α-quartz SiO$_{2}$(10$\bar{1}$0) with 7.6 vicinal silanols per 100 Å², etch step (*O)3Si(OH) + HF(g) → (*O)2SiF(OH) + *OH (HF breaking the Si-O back bond, with a neighbouring group of the surface as the proton's relay), in-plane cell area of 1.31 nm²; r²SCAN+rVV10; zero-point correction to the activation barrier (from the adsorbed state): -0.05 eV; zero-point correction to the transition-state energy (relative to the separated reactants): 0.03 eV; zero-point correction to the adsorption energy before reaction: 0.08 eV; zero-point correction to the reaction energy (from the separated reactants to the product): 0.08 eV
HCHO* dissociation to HCO* and H* on the PhEt-covered Mo(110) surface (1.7 PhEt/nm²), 1.75 nm² cell, PhEt: ethylbenzene; rev-vdW-DF2 (remark: this method missed its lab check on clean surfaces' barriers; the search may have missed a lower arrangement of the layer); activation barrier from the adsorbed reactant: 0.39 eV; reverse activation barrier from the separately adsorbed products: 0.88 eV
H-covered diamond(111) at 1 monolayer (H : top C = 1:1), etch step (*C)3CH + HF(g) → (*C)3CF + H2(g) (HF replacing H), in-plane cell area of 0.88 nm²; HSE06-D3(BJ)//r²SCAN+rVV10 with a ωB97M-V cluster correction (remark: r2SCAN+rVV10 missed its lab check on barriers); activation barrier (from the adsorbed state): 3.84 eV; transition-state energy (relative to the separated reactants): 3.75 eV; reverse barrier (from the adsorbed products): 3.07 eV; overall barrier (largest rise from any state to a later one, desorption included): 3.84 eV
one F atom replacing one O atom in amorphous In-Ga-Zn oxide (In:Ga:Zn atomic ratio 2:1:2), E$_{F}$ at the CBM, chemical potentials referenced to ½F$_{2}$ and ½O$_{2}$; DD-PBE0 (remark: a learned potential made the glass; not checked against measurements; some sites trap no further electrons); standard deviation over sites of the formation energy (charge +1): 0.38 eV